Relaxed structures from a DFT study of NH3 adsorbed on Ru(10-15) precovered with 2.2 tmm per nm²

They can include metastable forms and reference structures, such as a clean host or a free molecule. Learned potentials proposed many of the starting structures, and made any amorphous part.

A slab (C12H21NRu80), relaxed in rev-vdW-DF2 with the first 40 atoms held:
114
Lattice="12.5651 0 0 -1.1695 10.7792 0 0 0 22.5" pbc="T T F"
Ru 6.883 0.747 6
Ru 6.591 3.442 6
Ru 6.299 6.136 6
Ru 6.006 8.831 6
Ru 0.308 0.034 6.134
Ru 0.016 2.728 6.134
Ru -0.276 5.423 6.134
Ru -0.569 8.118 6.134
Ru 4.544 1.856 6.804
Ru 4.252 4.551 6.804
Ru 3.96 7.246 6.804
Ru 3.667 9.941 6.804
Ru 10.535 1.143 6.937
Ru 10.242 3.838 6.937
Ru 9.95 6.533 6.937
Ru 9.657 9.227 6.937
Ru 2.498 0.271 7.607
Ru 2.205 2.966 7.607
Ru 1.913 5.661 7.607
Ru 1.621 8.355 7.607
Ru 8.196 2.252 7.741
Ru 7.903 4.947 7.741
Ru 7.611 7.642 7.741
Ru 7.318 10.337 7.741
Ru 0.159 1.381 8.411
Ru -0.134 4.075 8.411
Ru -0.426 6.77 8.411
Ru -0.718 9.465 8.411
Ru 6.149 0.667 8.544
Ru 5.857 3.362 8.544
Ru 5.564 6.057 8.544
Ru 5.272 8.752 8.544
Ru 10.385 2.49 9.214
Ru 10.092 5.185 9.214
Ru 9.8 7.88 9.214
Ru 9.508 10.574 9.214
Ru 3.81 1.777 9.348
Ru 3.518 4.471 9.348
Ru 3.225 7.166 9.348
Ru 2.933 9.861 9.348
Ru 8.354 0.916 10.019
Ru 8.078 3.586 10.028
Ru 7.759 6.295 10.017
Ru 7.455 8.983 10.007
Ru 1.754 0.199 10.12
Ru 1.467 2.886 10.132
Ru 1.173 5.576 10.122
Ru 0.896 8.278 10.125
Ru 5.995 2.014 10.781
Ru 5.704 4.712 10.788
Ru 5.417 7.403 10.787
Ru 5.118 10.092 10.795
Ru 11.976 1.296 10.928
Ru 11.384 6.687 10.944
Ru 11.097 9.392 10.941
Ru 11.673 3.991 10.96
Ru 3.924 0.429 11.595
Ru 3.634 3.117 11.603
Ru 3.347 5.818 11.635
Ru 3.062 8.515 11.645
Ru 9.335 5.112 11.722
Ru 9.061 7.804 11.702
Ru 8.78 10.456 11.672
Ru 9.602 2.382 11.873
Ru 1.297 4.224 12.337
Ru 1.007 6.954 12.317
Ru 0.69 9.589 12.328
Ru 1.618 1.558 12.417
Ru 7.585 0.797 12.495
Ru 7.238 3.565 12.456
Ru 6.919 6.21 12.481
Ru 6.626 8.886 12.48
Ru 11.928 2.654 13.143
Ru 11.368 8.065 13.125
Ru 10.995 10.726 13.111
Ru 5.005 4.625 13.246
Ru 11.586 5.381 13.18
Ru 4.413 10.027 13.248
Ru 5.27 1.938 13.297
Ru 4.728 7.331 13.28
C 9.196 1.825 13.983
H 8.405 1.022 14.245
C 2.348 1.653 14.521
H 8.835 2.742 14.479
H 9.017 6.031 14.512
C 10.48 1.37 14.599
H 8.806 10.038 14.591
C 9.966 5.528 14.717
C 9.636 10.744 14.723
C 3.79 1.777 14.827
H 1.941 0.718 14.942
H 1.796 2.509 14.937
C 4.68 0.628 14.99
C 4.443 3.07 15.011
H 3.737 3.932 15.007
H 2.701 7.84 14.954
H 2.98 10.427 14.963
H 9.851 4.522 15.114
N 3.521 7.247 15.132
C 11.353 2.351 15.188
C -0.237 5.684 15.24
C 11.059 6.351 15.158
C 10.922 7.803 15.175
H 3.189 6.294 15.31
H 0.644 6.305 15.428
H 9.901 8.151 15.371
H 10.899 3.246 15.613
H 10.286 10.501 15.579
H -0.182 4.681 15.665
H 5.44 0.685 15.779
H 12.179 1.953 15.793
H 5.215 3.15 15.786
H -0.89 8.339 15.769
H 4.009 7.591 15.964

A slab (C12H21NRu80), relaxed in rev-vdW-DF2 with the first 40 atoms held:
114
Lattice="12.5651 0 0 -1.1695 10.7792 0 0 0 22.5" pbc="T T F"
Ru 6.883 0.747 6
Ru 6.591 3.442 6
Ru 6.299 6.136 6
Ru 6.006 8.831 6
Ru 0.308 0.034 6.134
Ru 0.016 2.728 6.134
Ru -0.276 5.423 6.134
Ru -0.569 8.118 6.134
Ru 4.544 1.856 6.804
Ru 4.252 4.551 6.804
Ru 3.96 7.246 6.804
Ru 3.667 9.941 6.804
Ru 10.535 1.143 6.937
Ru 10.242 3.838 6.937
Ru 9.95 6.533 6.937
Ru 9.657 9.227 6.937
Ru 2.498 0.271 7.607
Ru 2.205 2.966 7.607
Ru 1.913 5.661 7.607
Ru 1.621 8.355 7.607
Ru 8.196 2.252 7.741
Ru 7.903 4.947 7.741
Ru 7.611 7.642 7.741
Ru 7.318 10.337 7.741
Ru 0.159 1.381 8.411
Ru -0.134 4.075 8.411
Ru -0.426 6.77 8.411
Ru -0.718 9.465 8.411
Ru 6.149 0.667 8.544
Ru 5.857 3.362 8.544
Ru 5.564 6.057 8.544
Ru 5.272 8.752 8.544
Ru 10.385 2.49 9.214
Ru 10.092 5.185 9.214
Ru 9.8 7.88 9.214
Ru 9.508 10.574 9.214
Ru 3.81 1.777 9.348
Ru 3.518 4.471 9.348
Ru 3.225 7.166 9.348
Ru 2.933 9.861 9.348
Ru 8.348 0.911 10.019
Ru 8.052 3.598 10.018
Ru 7.76 6.298 10.013
Ru 7.472 8.989 10.027
Ru 1.762 0.192 10.111
Ru 1.474 2.89 10.125
Ru 1.185 5.579 10.118
Ru 0.899 8.278 10.132
Ru 5.13 10.102 10.747
Ru 5.997 2.016 10.775
Ru 5.702 4.71 10.768
Ru 5.409 7.409 10.782
Ru 11.979 1.286 10.95
Ru 11.688 4.003 10.938
Ru 11.395 6.686 10.932
Ru 11.091 9.39 10.942
Ru 3.928 0.428 11.637
Ru 3.626 3.127 11.624
Ru 3.052 8.502 11.641
Ru 9.652 2.411 11.704
Ru 9.349 5.102 11.712
Ru 3.336 5.82 11.652
Ru 9.036 7.784 11.732
Ru 8.74 10.501 11.728
Ru 1.601 1.572 12.319
Ru 1.274 4.217 12.34
Ru 0.976 6.926 12.336
Ru 0.727 9.599 12.323
Ru 7.542 0.786 12.456
Ru 7.285 3.545 12.507
Ru 6.952 6.228 12.455
Ru 6.677 8.92 12.48
Ru 11.935 2.648 13.134
Ru 11.581 5.363 13.125
Ru 11.313 8.033 13.07
Ru 5.291 1.911 13.241
Ru 4.339 10.044 13.249
Ru 11.029 10.733 13.165
Ru 4.957 4.626 13.257
Ru 4.731 7.345 13.322
C 7.844 3.757 14.6
H 9.78 0.204 14.758
H 8.636 3.027 14.805
H 8.131 4.797 14.806
C 9.635 10.621 14.884
C 6.514 3.392 15.047
C 6.067 7.913 15.037
H 6.798 8.737 14.996
C 0.593 0.203 15.154
C 11.844 0.776 15.206
C 6.162 2.004 15.19
C 11.62 2.227 15.205
N 10.994 5.399 15.228
H 1.464 0.858 15.255
H 7.013 1.325 15.311
C 5.531 4.418 15.302
C 3.717 7.247 15.282
H 2.666 7.546 15.317
C 4.703 8.287 15.331
H 9.714 9.594 15.257
C 4.355 9.707 15.34
H 10.229 4.735 15.384
H 6.491 6.992 15.435
H 10.596 2.498 15.502
H 10.669 6.331 15.506
H -0.432 9.969 15.539
H 5.93 5.348 15.713
H 3.933 6.268 15.704
H 3.328 9.92 15.679
H -0.187 2.786 15.773
H 4.629 4.072 15.83
H 11.778 5.135 15.831
H 5.326 1.782 15.869
H 5.091 10.334 15.851

A slab (C12H21NRu80), relaxed in rev-vdW-DF2 with the first 40 atoms held:
114
Lattice="12.5651 0 0 -1.1695 10.7792 0 0 0 22.5" pbc="T T F"
Ru 6.883 0.747 6
Ru 6.591 3.442 6
Ru 6.299 6.136 6
Ru 6.006 8.831 6
Ru 0.308 0.034 6.134
Ru 0.016 2.728 6.134
Ru -0.276 5.423 6.134
Ru -0.569 8.118 6.134
Ru 4.544 1.856 6.804
Ru 4.252 4.551 6.804
Ru 3.96 7.246 6.804
Ru 3.667 9.941 6.804
Ru 10.535 1.143 6.937
Ru 10.242 3.838 6.937
Ru 9.95 6.533 6.937
Ru 9.657 9.227 6.937
Ru 2.498 0.271 7.607
Ru 2.205 2.966 7.607
Ru 1.913 5.661 7.607
Ru 1.621 8.355 7.607
Ru 8.196 2.252 7.741
Ru 7.903 4.947 7.741
Ru 7.611 7.642 7.741
Ru 7.318 10.337 7.741
Ru 0.159 1.381 8.411
Ru -0.134 4.075 8.411
Ru -0.426 6.77 8.411
Ru -0.718 9.465 8.411
Ru 6.149 0.667 8.544
Ru 5.857 3.362 8.544
Ru 5.564 6.057 8.544
Ru 5.272 8.752 8.544
Ru 10.385 2.49 9.214
Ru 10.092 5.185 9.214
Ru 9.8 7.88 9.214
Ru 9.508 10.574 9.214
Ru 3.81 1.777 9.348
Ru 3.518 4.471 9.348
Ru 3.225 7.166 9.348
Ru 2.933 9.861 9.348
Ru 8.343 0.912 10.018
Ru 8.069 3.614 10.029
Ru 7.774 6.289 10.02
Ru 7.456 8.991 10.003
Ru 1.768 0.188 10.12
Ru 1.473 2.888 10.125
Ru 1.176 5.583 10.121
Ru 0.878 8.269 10.133
Ru 5.997 2.01 10.793
Ru 5.702 4.708 10.786
Ru 5.408 7.408 10.795
Ru 5.123 10.099 10.784
Ru 11.671 4.011 10.95
Ru 11.39 6.686 10.928
Ru 11.094 9.39 10.95
Ru 11.968 1.298 10.952
Ru 3.935 0.429 11.639
Ru 3.643 3.121 11.641
Ru 3.343 5.82 11.594
Ru 3.045 8.504 11.603
Ru 9.657 2.411 11.71
Ru 9.051 7.833 11.683
Ru 8.739 10.499 11.715
Ru 9.319 5.105 11.863
Ru 1.596 1.559 12.313
Ru 1.29 4.202 12.338
Ru 0.699 9.623 12.329
Ru 1.034 6.919 12.415
Ru 7.505 0.81 12.483
Ru 7.197 3.475 12.475
Ru 6.995 6.201 12.489
Ru 6.671 8.93 12.461
Ru 11.991 2.657 13.142
Ru 11.297 8.029 13.095
Ru 4.984 4.636 13.244
Ru 11.617 5.34 13.152
Ru 4.429 10.013 13.244
Ru 10.984 10.746 13.177
Ru 5.306 1.935 13.286
Ru 4.691 7.327 13.302
C 8.789 5.452 13.979
H 7.847 6.063 14.25
H 8.638 4.464 14.45
C 1.76 6.994 14.52
H 8.983 8.067 14.511
H 9.63 0.543 14.594
C 9.951 6.154 14.593
C 9.967 7.604 14.671
C 10.574 0.022 14.772
C 3.198 7.163 14.826
H 3.242 2.425 14.916
H 1.389 6.045 14.935
H 1.177 7.828 14.943
H 3.596 5.042 14.987
C 4.109 6.032 15.002
C 3.821 8.471 15.001
H 3.094 9.314 14.978
N 4.073 1.855 15.12
H 9.302 9.788 15.146
C 0.375 0.096 15.245
C 11.695 0.806 15.19
C 11.593 2.259 15.187
C 10.99 5.396 15.217
H 3.759 0.898 15.31
H 1.285 0.668 15.44
H 10.57 2.596 15.398
H 10.744 4.407 15.593
H 10.491 8 15.558
H -0.787 9.858 15.644
H -0.218 2.794 15.78
H 11.705 5.953 15.835
H 4.869 6.11 15.789
H 4.584 8.575 15.78
H 4.537 2.225 15.954

A slab (C12H21NRu80), relaxed in rev-vdW-DF2 with the first 40 atoms held:
114
Lattice="12.5651 0 0 -1.1695 10.7792 0 0 0 22.5" pbc="T T F"
Ru 6.883 0.747 6
Ru 6.591 3.442 6
Ru 6.299 6.136 6
Ru 6.006 8.831 6
Ru 0.308 0.034 6.134
Ru 0.016 2.728 6.134
Ru -0.276 5.423 6.134
Ru -0.569 8.118 6.134
Ru 4.544 1.856 6.804
Ru 4.252 4.551 6.804
Ru 3.96 7.246 6.804
Ru 3.667 9.941 6.804
Ru 10.535 1.143 6.937
Ru 10.242 3.838 6.937
Ru 9.95 6.533 6.937
Ru 9.657 9.227 6.937
Ru 2.498 0.271 7.607
Ru 2.205 2.966 7.607
Ru 1.913 5.661 7.607
Ru 1.621 8.355 7.607
Ru 8.196 2.252 7.741
Ru 7.903 4.947 7.741
Ru 7.611 7.642 7.741
Ru 7.318 10.337 7.741
Ru 0.159 1.381 8.411
Ru -0.134 4.075 8.411
Ru -0.426 6.77 8.411
Ru -0.718 9.465 8.411
Ru 6.149 0.667 8.544
Ru 5.857 3.362 8.544
Ru 5.564 6.057 8.544
Ru 5.272 8.752 8.544
Ru 10.385 2.49 9.214
Ru 10.092 5.185 9.214
Ru 9.8 7.88 9.214
Ru 9.508 10.574 9.214
Ru 3.81 1.777 9.348
Ru 3.518 4.471 9.348
Ru 3.225 7.166 9.348
Ru 2.933 9.861 9.348
Ru 8.353 0.911 10.014
Ru 8.072 3.596 10.023
Ru 7.758 6.295 10.011
Ru 7.462 8.984 9.995
Ru 1.765 0.187 10.127
Ru 1.478 2.888 10.126
Ru 1.177 5.588 10.123
Ru 0.889 8.282 10.122
Ru 5.99 2.01 10.787
Ru 5.704 4.714 10.784
Ru 5.416 7.403 10.773
Ru 5.118 10.101 10.789
Ru 11.966 1.297 10.925
Ru 11.681 3.974 10.945
Ru 11.384 6.681 10.911
Ru 11.097 9.4 10.919
Ru 3.933 0.427 11.647
Ru 3.636 3.123 11.646
Ru 3.339 5.826 11.614
Ru 3.059 8.509 11.629
Ru 9.35 5.117 11.728
Ru 9.035 7.804 11.746
Ru 8.771 10.463 11.694
Ru 9.581 2.399 11.842
Ru 1.544 1.558 12.334
Ru 1.314 4.22 12.327
Ru 0.984 6.906 12.369
Ru 6.679 8.929 12.447
Ru 0.673 9.632 12.401
Ru 7.564 0.816 12.498
Ru 7.223 3.512 12.451
Ru 6.998 6.207 12.515
Ru 12.143 0.028 13.119
Ru 11.931 2.698 13.126
Ru 11.563 5.32 13.077
Ru 11.151 8.002 13.084
Ru 4.45 10.011 13.213
Ru 5.277 1.898 13.281
Ru 4.948 4.627 13.256
Ru 4.694 7.374 13.264
C 9.058 2.022 13.966
H 8.398 1.135 14.275
H 8.577 2.918 14.412
C 1.487 7.016 14.486
C 1.138 9.5 14.531
C 10.396 1.81 14.596
C 7.566 6.228 14.622
H 2.565 7.22 14.576
H 2.234 9.585 14.628
C 0.627 8.155 14.723
C 10.907 0.454 14.813
H 3.119 2.318 14.775
H 8.197 5.357 14.836
H 8.078 7.175 14.825
H 8.964 10.451 14.854
H 1.196 6.082 14.985
N 3.989 1.852 15.076
C 11.091 2.965 15.1
C 6.191 6.136 15.072
C -0.755 7.944 15.114
H 0.592 10.285 15.072
H 10.504 3.879 15.262
C 5.59 4.831 15.281
C 5.418 7.342 15.282
H 3.749 0.905 15.382
H 6.001 8.239 15.517
H 6.295 4.037 15.564
H 11.598 6.968 15.576
H 11.324 8.777 15.639
H 11.612 0.386 15.66
H 11.885 2.805 15.836
H 4.375 2.369 15.872
H 4.674 4.84 15.893
H 4.529 7.227 15.92

A slab (C12H21NRu80), relaxed in rev-vdW-DF2 with the first 40 atoms held:
114
Lattice="12.5651 0 0 -1.1695 10.7792 0 0 0 22.5" pbc="T T F"
Ru 6.883 0.747 6
Ru 6.591 3.442 6
Ru 6.299 6.136 6
Ru 6.006 8.831 6
Ru 0.308 0.034 6.134
Ru 0.016 2.728 6.134
Ru -0.276 5.423 6.134
Ru -0.569 8.118 6.134
Ru 4.544 1.856 6.804
Ru 4.252 4.551 6.804
Ru 3.96 7.246 6.804
Ru 3.667 9.941 6.804
Ru 10.535 1.143 6.937
Ru 10.242 3.838 6.937
Ru 9.95 6.533 6.937
Ru 9.657 9.227 6.937
Ru 2.498 0.271 7.607
Ru 2.205 2.966 7.607
Ru 1.913 5.661 7.607
Ru 1.621 8.355 7.607
Ru 8.196 2.252 7.741
Ru 7.903 4.947 7.741
Ru 7.611 7.642 7.741
Ru 7.318 10.337 7.741
Ru 0.159 1.381 8.411
Ru -0.134 4.075 8.411
Ru -0.426 6.77 8.411
Ru -0.718 9.465 8.411
Ru 6.149 0.667 8.544
Ru 5.857 3.362 8.544
Ru 5.564 6.057 8.544
Ru 5.272 8.752 8.544
Ru 10.385 2.49 9.214
Ru 10.092 5.185 9.214
Ru 9.8 7.88 9.214
Ru 9.508 10.574 9.214
Ru 3.81 1.777 9.348
Ru 3.518 4.471 9.348
Ru 3.225 7.166 9.348
Ru 2.933 9.861 9.348
Ru 8.346 0.9 10.005
Ru 8.041 3.601 10.015
Ru 7.772 6.299 10.021
Ru 7.489 8.979 10.028
Ru 1.758 0.2 10.119
Ru 1.476 2.893 10.126
Ru 1.169 5.584 10.12
Ru 0.887 8.274 10.119
Ru 5.997 2.022 10.764
Ru 5.689 4.706 10.808
Ru 5.4 7.399 10.796
Ru 5.131 10.092 10.789
Ru 11.982 1.308 10.942
Ru 11.69 3.994 10.938
Ru 11.394 6.685 10.91
Ru 11.09 9.377 10.939
Ru 3.915 0.429 11.623
Ru 3.628 3.145 11.634
Ru 3.333 5.809 11.619
Ru 3.05 8.513 11.603
Ru 9.653 2.412 11.697
Ru 9.368 5.082 11.684
Ru 8.751 10.515 11.729
Ru 8.994 7.778 11.859
Ru 1.574 1.551 12.343
Ru 0.728 9.665 12.319
Ru 7.537 0.776 12.448
Ru 1.253 4.224 12.35
Ru 1.004 6.977 12.4
Ru 7.275 3.457 12.501
Ru 6.989 6.198 12.474
Ru 6.666 8.928 12.466
Ru 11.892 2.65 13.138
Ru 11.572 5.409 13.124
Ru 11.297 8.088 13.099
Ru 11.033 10.739 13.079
Ru 5.249 1.876 13.234
Ru 4.395 10.036 13.227
Ru 4.996 4.62 13.333
Ru 4.633 7.342 13.329
C 8.526 7.423 13.982
H 7.925 6.49 14.257
H 7.978 8.284 14.421
C 7.927 3.083 14.543
C 1.598 7.42 14.478
H 8.484 2.138 14.645
C 9.88 7.312 14.618
H 8.511 3.963 14.829
C 3.037 7.425 14.802
H 1.138 8.382 14.762
C 10.484 5.995 14.892
C 6.569 3.044 15.05
H 3.215 5.277 14.979
C 3.786 6.218 15.039
H 1.092 6.609 15.025
C 3.819 8.644 14.97
H 3.204 9.582 14.972
H 9.743 5.208 15.092
C 10.513 8.526 15.073
H 9.877 9.416 15.179
C 5.908 1.787 15.278
N 11.415 2.605 15.269
C 5.868 4.286 15.281
H 10.399 2.637 15.408
H 6.553 0.929 15.502
H 6.51 5.144 15.525
H 11.778 1.758 15.715
H 11.827 3.419 15.734
H 11.239 6.038 15.697
H 4.521 6.253 15.848
H 11.306 8.446 15.825
H 4.579 8.643 15.763
H 4.991 1.825 15.882
H 5.017 4.186 15.966

A slab (C12H18Ru80), relaxed in rev-vdW-DF2 with the first 40 atoms held:
110
Lattice="12.5651 0 0 -1.1695 10.7792 0 0 0 22.5" pbc="T T F"
Ru 6.883 0.747 6
Ru 6.591 3.442 6
Ru 6.299 6.136 6
Ru 6.006 8.831 6
Ru 0.308 0.034 6.134
Ru 0.016 2.728 6.134
Ru -0.276 5.423 6.134
Ru -0.569 8.118 6.134
Ru 4.544 1.856 6.804
Ru 4.252 4.551 6.804
Ru 3.96 7.246 6.804
Ru 3.667 9.941 6.804
Ru 10.535 1.143 6.937
Ru 10.242 3.838 6.937
Ru 9.95 6.533 6.937
Ru 9.657 9.227 6.937
Ru 2.498 0.271 7.607
Ru 2.205 2.966 7.607
Ru 1.913 5.661 7.607
Ru 1.621 8.355 7.607
Ru 8.196 2.252 7.741
Ru 7.903 4.947 7.741
Ru 7.611 7.642 7.741
Ru 7.318 10.337 7.741
Ru 0.159 1.381 8.411
Ru -0.134 4.075 8.411
Ru -0.426 6.77 8.411
Ru -0.718 9.465 8.411
Ru 6.149 0.667 8.544
Ru 5.857 3.362 8.544
Ru 5.564 6.057 8.544
Ru 5.272 8.752 8.544
Ru 10.385 2.49 9.214
Ru 10.092 5.185 9.214
Ru 9.8 7.88 9.214
Ru 9.508 10.574 9.214
Ru 3.81 1.777 9.348
Ru 3.518 4.471 9.348
Ru 3.225 7.166 9.348
Ru 2.933 9.861 9.348
Ru 8.355 0.91 10.01
Ru 8.074 3.597 10.018
Ru 7.757 6.295 10.01
Ru 7.461 8.985 9.997
Ru 1.763 0.19 10.128
Ru 1.475 2.885 10.125
Ru 1.178 5.588 10.124
Ru 0.89 8.281 10.121
Ru 5.997 2.009 10.788
Ru 5.704 4.716 10.786
Ru 5.415 7.403 10.774
Ru 5.118 10.099 10.794
Ru 11.97 1.297 10.925
Ru 11.682 3.975 10.944
Ru 11.384 6.682 10.911
Ru 11.097 9.399 10.917
Ru 3.93 0.418 11.647
Ru 3.626 3.126 11.642
Ru 3.343 5.824 11.614
Ru 3.063 8.512 11.627
Ru 9.348 5.115 11.727
Ru 9.033 7.804 11.746
Ru 8.771 10.466 11.695
Ru 9.587 2.4 11.839
Ru 1.557 1.558 12.343
Ru 1.311 4.223 12.324
Ru 7.239 3.521 12.447
Ru 0.987 6.908 12.368
Ru 0.674 9.631 12.396
Ru 7.579 0.81 12.496
Ru 6.998 6.211 12.517
Ru 6.677 8.926 12.451
Ru 12.142 0.026 13.119
Ru 11.931 2.699 13.121
Ru 11.564 5.321 13.077
Ru 11.152 8.001 13.083
Ru 5.283 1.916 13.216
Ru 4.44 10.04 13.222
Ru 4.952 4.595 13.258
Ru 4.691 7.369 13.268
C 9.06 2.026 13.965
H 8.402 1.138 14.274
H 8.577 2.922 14.409
C 1.509 7.047 14.477
C 1.13 9.529 14.529
C 10.398 1.818 14.595
C 7.562 6.223 14.621
H 2.585 7.268 14.563
H 2.219 9.65 14.637
C 0.637 8.178 14.713
C 10.911 0.463 14.814
H 8.21 5.363 14.831
H 8.055 7.178 14.836
H 8.969 10.46 14.861
H 1.236 6.114 14.986
C 11.093 2.975 15.093
C 6.188 6.099 15.07
C -0.742 7.945 15.106
H 0.573 10.312 15.06
H 10.505 3.888 15.256
C 5.614 4.784 15.276
C 5.397 7.294 15.287
H 5.968 8.195 15.542
H 6.327 3.998 15.554
H 11.629 6.965 15.567
H 11.329 8.768 15.637
H 11.621 0.398 15.655
H 11.894 2.82 15.823
H 4.691 4.754 15.874
H 4.505 7.16 15.916
